DFT results

Within DFT-r2SCAN, the (11-20) surface of Mo3Ru2Ni in P-6m2 (6.8 Å film) is found to have a vacuum work function of 4.2 eV. Within DFT-HSE06, a (100) film of SrInP (about 7 Å thick (on the ordered crystal's own axes), with Ba for the outermost Sr) is found to have a vacuum work function of 3.3 eV. Within TM, Nb_Os in double perovskite Ca2FeOsO6 in P21/c, monoclinic (1 in 4) (remark: doubtful) is found to have a cell spin magnetic moment of 7 Bohr magnetons and a largest local magnetic moment (spin contribution) of 1.804 Bohr magnetons. Within r²SCAN0, triclinic Ca4Bi4O8IBr2Cl in P1, triclinic (remark: doubtful: it includes the strain energy of another functional's geometry) is found to have a mixing enthalpy with respect to Cm Ca4Bi4O8IBr3 and Cm Ca4Bi4O8ICl3 of 1.422 meV atom⁻¹. Within r²SCAN+rVV10, Fe substituting for Ag in AgAlO2 in P63/mmc (1 in 8) is found to have a cell spin magnetic moment of 3 Bohr magnetons and a largest local magnetic moment (spin contribution) of 2.913 Bohr magnetons. The (100) surface of Y2Cu2Ga in C2/c (9.1 Å film) was studied in DFT-HSE06, where its vacuum work function equals 2.7 eV. Within r²SCAN+SOC, Ag substituting for Rh (next to 8 Cu and 4 Rh) in Rh3Cu4 in I4/mmm (6.67% Ag) is found to have a near-Fermi-level density of states (DOS, window half-width ≈ 0.4 eV) of 0.861 states/eV per atom. Within DFT-HSE06, monoclinic CdZn3Se2Te2 (010) in Cm, monoclinic (6.3 Å film) is found to have a calculated band gap of 2.8 eV.